InGaZnO<sub>4</sub> (amorphous, low density, 5.24 g/cm³), O atom (bonded to 1 In, 1 Ga and 1 Zn; 3.24 Å from the defect) at interstitial H (charge -1; as a hydroxyl; nearest metals Zn at 2.6 Å, In at 2.7 Å, In at 2.7 Å, Ga at 3.0 Å and Ga at 3.3 Å) by DFT (r2SCAN) (remark: not checked against measurements; a learned potential made the glass; metals trap two of the electrons, and in HSE06 such forms are almost never as stable as charge +1; includes a lasting rearrangement of the glass; without the cell's charged background, about 0.2 eV higher per unit of positive charge; with the core hole its sign may differ) -> initial-state O 1s binding-energy shift (relative to its element's mean in the defect-free film) 0.20 eV, initial-state O 1s binding-energy shift (relative to the same atom without the defect) 0.25 eV
amorphous ternary oxide containing indium and gallium in a mole ratio of 3 to 1, O atom (bonded to 2 In and 1 Ga; 2.67 Å from the defect) at interstitial H (charge -1; as H on metal; nearest metals In at 1.8 Å, In at 1.9 Å, Ga at 2.8 Å, Ga at 3.0 Å and Ga at 3.7 Å) by DFT (r2SCAN) (remark: not checked against measurements; a learned potential made the glass; usually not the lowest form at this charge; without the cell's charged background, about 0.2 eV higher per unit of positive charge; with the core hole its sign may differ) -> initial-state O 1s binding-energy shift (relative to its element's mean in the defect-free film) -0.48 eV, initial-state O 1s binding-energy shift (relative to the same atom without the defect) -0.36 eV
amorphous ternary oxide containing indium and zinc in a mole ratio of 1 to 5, O atom (neighbours Zn at 1.93 Å (which has 4 O), Zn at 1.93 Å (4 O), In at 2.01 Å (4 O); 2.78 Å from the defect) at an O vacancy holding one H (charge +1; as H on metal; the missing O was bonded to 3 In; nearest metals In at 2.1 Å, In at 2.2 Å, In at 2.9 Å, In at 3.5 Å and Zn at 3.6 Å) by DFT (r2SCAN) (remark: not checked against measurements; a learned potential made the glass; without the cell's charged background, about 0.2 eV higher per unit of positive charge; with the core hole its sign may differ) -> initial-state O 1s binding-energy shift (relative to its element's mean in the defect-free film) -0.03 eV, initial-state O 1s binding-energy shift (relative to the same atom without the defect) 0.47 eV
a-In–Ga–Zn–O with cation ratio In:Ga:Zn = 2:2:1, O atom (bonded to 1 In, 1 Ga and 1 Zn; 1.74 Å from the defect) at interstitial H (charge -1; as a hydroxyl; nearest metals Zn at 2.5 Å, Ga at 2.5 Å, In at 2.8 Å, Zn at 2.8 Å and In at 3.0 Å) by DFT (r2SCAN) (remark: not checked against measurements; a learned potential made the glass; metals trap two of the electrons, and in HSE06 such forms are almost never as stable as charge +1; without the cell's charged background, about 0.2 eV higher per unit of positive charge; with the core hole its sign may differ) -> initial-state O 1s binding-energy shift (relative to its element's mean in the defect-free film) -0.49 eV, initial-state O 1s binding-energy shift (relative to the same atom without the defect) 0.14 eV
amorphous ternary oxide containing gallium and zinc in a mole ratio of 1 to 1, O atom (bonded to 1 Ga and 2 Zn; 1.52 Å from the defect) at interstitial H (charge +1; as a hydroxyl; nearest metals Ga at 2.4 Å, Ga at 2.5 Å, Ga at 2.5 Å, Zn at 2.6 Å and Zn at 2.7 Å) by DFT (r2SCAN) (remark: not checked against measurements; a learned potential made the glass; without the cell's charged background, about 0.2 eV higher per unit of positive charge; with the core hole its sign may differ) -> initial-state O 1s binding-energy shift (relative to its element's mean in the defect-free film) 0.60 eV, initial-state O 1s binding-energy shift (relative to the same atom without the defect) 0.82 eV
amorphous ternary oxide containing indium and zinc in a mole ratio of 1 to 1, O atom (bonded to 1 In and 2 Zn; 2.26 Å from the defect) at interstitial H (charge -1; as a hydroxyl; nearest metals In at 2.6 Å, In at 2.7 Å, In at 2.7 Å, Zn at 2.9 Å and Zn at 3.1 Å) by DFT (r2SCAN) (remark: not checked against measurements; a learned potential made the glass; metals trap two of the electrons, and in HSE06 such forms are almost never as stable as charge +1; includes a lasting rearrangement of the glass; without the cell's charged background, about 0.2 eV higher per unit of positive charge; with the core hole its sign may differ) -> initial-state O 1s binding-energy shift (relative to its element's mean in the defect-free film) -0.21 eV, initial-state O 1s binding-energy shift (relative to the same atom without the defect) 0.69 eV
a-In–Ga–Zn–O with cation ratio In:Ga:Zn = 5:1:3, O atom (neighbours Zn at 1.92 Å (which has 4 O), In at 2.12 Å (6 O), In at 2.17 Å (6 O); 2.61 Å from the defect) at interstitial H (charge -1; as H on metal; nearest metals Zn at 1.7 Å, In at 1.7 Å, Zn at 2.5 Å, In at 3.1 Å and In at 3.3 Å) by DFT (r2SCAN) (remark: not checked against measurements; a learned potential made the glass; usually not the lowest form at this charge; without the cell's charged background, about 0.2 eV higher per unit of positive charge; with the core hole its sign may differ) -> initial-state O 1s binding-energy shift (relative to its element's mean in the defect-free film) -0.79 eV, initial-state O 1s binding-energy shift (relative to the same atom without the defect) -1.06 eV
a-In–Ga–Zn–O with cation ratio In:Ga:Zn = 3:1:1, O atom (bonded to 3 In; 3.76 Å from the defect) at interstitial H (charge +1; as a hydroxyl; nearest metals In at 2.6 Å, In at 2.7 Å, Zn at 2.9 Å, In at 2.9 Å and In at 3.1 Å) by DFT (r2SCAN) (remark: not checked against measurements; a learned potential made the glass; without the cell's charged background, about 0.2 eV higher per unit of positive charge; with the core hole its sign may differ) -> initial-state O 1s binding-energy shift (relative to its element's mean in the defect-free film) -0.14 eV, initial-state O 1s binding-energy shift (relative to the same atom without the defect) -0.02 eV
amorphous ternary oxide containing gallium and zinc in a mole ratio of 1 to 5, O atom (neighbours Zn at 1.83 Å (which has 3 O), Zn at 1.90 Å (4 O), Zn at 1.94 Å (4 O); 2.76 Å from the defect) at an O vacancy holding one H (charge +1; as H on metal; the missing O was bonded to 1 Ga and 2 Zn; nearest metals Ga at 1.9 Å, Zn at 2.0 Å, Zn at 2.6 Å, Zn at 2.8 Å and Zn at 2.9 Å) by DFT (r2SCAN) (remark: not checked against measurements; a learned potential made the glass; includes a lasting rearrangement of the glass; without the cell's charged background, about 0.2 eV higher per unit of positive charge; with the core hole its sign may differ) -> initial-state O 1s binding-energy shift (relative to its element's mean in the defect-free film) -0.43 eV, initial-state O 1s binding-energy shift (relative to the same atom without the defect) 0.51 eV
amorphous In-Ga-Zn oxide (In:Ga:Zn = 10:1:1), O atom (bonded to 3 In and 1 Ga; 3.52 Å from the defect) at interstitial H (charge -1; as a hydroxyl; nearest metals Zn at 2.3 Å, Ga at 2.4 Å, In at 2.6 Å, In at 2.6 Å and In at 2.9 Å) by DFT (r2SCAN) (remark: not checked against measurements; a learned potential made the glass; it may ionize in a larger cell; metals trap two of the electrons, and in HSE06 such forms are almost never as stable as charge +1; includes a lasting rearrangement of the glass; without the cell's charged background, about 0.2 eV higher per unit of positive charge; with the core hole its sign may differ) -> initial-state O 1s binding-energy shift (relative to its element's mean in the defect-free film) 0.31 eV, initial-state O 1s binding-energy shift (relative to the same atom without the defect) 0.59 eV
amorphous In-Ga-Zn oxide (In:Ga:Zn = 2:1:3), O atom (bonded to 3 In and 1 Zn; 3.89 Å from the defect) at an O vacancy holding two H (charge 0; as two H on metals; the missing O was bonded to 1 In and 2 Zn; nearest metals Zn at 2.2 Å, In at 2.2 Å, Zn at 2.4 Å, In at 2.9 Å and Zn at 3.2 Å) by DFT (r2SCAN) (remark: not checked against measurements; a learned potential made the glass; with the core hole its sign may differ) -> initial-state O 1s binding-energy shift (relative to its element's mean in the defect-free film) 0.24 eV, initial-state O 1s binding-energy shift (relative to the same atom without the defect) 0.07 eV
a-In–Ga–Zn–O with cation ratio In:Ga:Zn = 4:2:3, O atom (bonded to 2 In and 2 Zn; 2.89 Å from the defect) at interstitial H (charge -1; as H on metal; nearest metals In at 1.8 Å, Ga at 2.3 Å, Ga at 2.7 Å, Zn at 2.8 Å and Zn at 3.0 Å) by DFT (r2SCAN) (remark: not checked against measurements; a learned potential made the glass; usually not the lowest form at this charge; without the cell's charged background, about 0.2 eV higher per unit of positive charge; with the core hole its sign may differ) -> initial-state O 1s binding-energy shift (relative to its element's mean in the defect-free film) -0.01 eV, initial-state O 1s binding-energy shift (relative to the same atom without the defect) -0.11 eV
amorphous In-Ga-Zn oxide (In:Ga:Zn = 1:3:2), O atom (bonded to 1 In, 1 Ga and 2 Zn; 3.06 Å from the defect) at interstitial H (charge -1; as H on metal; nearest metals Ga at 1.5 Å, Zn at 2.6 Å, Ga at 3.0 Å, Ga at 3.0 Å and Ga at 3.1 Å) by DFT (r2SCAN) (remark: not checked against measurements; a learned potential made the glass; usually not the lowest form at this charge; without the cell's charged background, about 0.2 eV higher per unit of positive charge; with the core hole its sign may differ) -> initial-state O 1s binding-energy shift (relative to its element's mean in the defect-free film) -0.41 eV, initial-state O 1s binding-energy shift (relative to the same atom without the defect) -0.20 eV
amorphous ternary oxide containing gallium and zinc in a mole ratio of 5 to 1, O atom (bonded to 2 Ga and 1 Zn; to 2 Ga and 2 Zn without the defect; 3.34 Å from the defect) at interstitial H (charge -1; as a hydroxyl; nearest metals Ga at 2.3 Å, Ga at 2.4 Å, Ga at 2.4 Å, Ga at 2.9 Å and Ga at 3.0 Å) by DFT (r2SCAN) (remark: not checked against measurements; a learned potential made the glass; metals trap two of the electrons, and in HSE06 such forms are almost never as stable as charge +1; without the cell's charged background, about 0.2 eV higher per unit of positive charge; with the core hole its sign may differ) -> initial-state O 1s binding-energy shift (relative to its element's mean in the defect-free film) -0.81 eV, initial-state O 1s binding-energy shift (relative to the same atom without the defect) -1.28 eV
amorphous In-Zn oxide (In:Zn = 1:3), O atom (bonded to 2 In and 2 Zn; 2.47 Å from the defect) at an O vacancy holding two H (charge 0; as two H on metals; the missing O was bonded to 3 In and 1 Zn; nearest metals In at 2.1 Å, Zn at 2.1 Å, In at 2.2 Å, In at 2.6 Å and Zn at 2.9 Å) by DFT (r2SCAN) (remark: not checked against measurements; a learned potential made the glass; with the core hole its sign may differ) -> initial-state O 1s binding-energy shift (relative to its element's mean in the defect-free film) -0.04 eV, initial-state O 1s binding-energy shift (relative to the same atom without the defect) -0.21 eV
amorphous In-Ga-Zn oxide (In:Ga:Zn = 1:1:2), O atom (bonded to 2 In and 1 Ga; 3.02 Å from the defect) at interstitial H (charge -1; as a hydroxyl; nearest metals Zn at 2.5 Å, Zn at 2.6 Å, Ga at 2.9 Å, In at 3.4 Å and Ga at 3.5 Å) by DFT (r2SCAN) (remark: not checked against measurements; a learned potential made the glass; metals trap two of the electrons, and in HSE06 such forms are almost never as stable as charge +1; without the cell's charged background, about 0.2 eV higher per unit of positive charge; with the core hole its sign may differ) -> initial-state O 1s binding-energy shift (relative to its element's mean in the defect-free film) 0.14 eV, initial-state O 1s binding-energy shift (relative to the same atom without the defect) -0.08 eV